Calculated properties

| crystal | symmetry | functional | result |
|---|---|---|---|
| Ba4Sr2Ca3 | C2/m | r2SCAN | ρ × λ (worst axis) 120 ×10⁻¹⁶ Ω m²; transport spin polarization -16 % |
| Zr2Pd3Al | #194 | r2SCAN | average QTAIM charge of Zr 1.40 e; average QTAIM charge of Pd -1.39 e; average QTAIM charge of Al 1.35 e |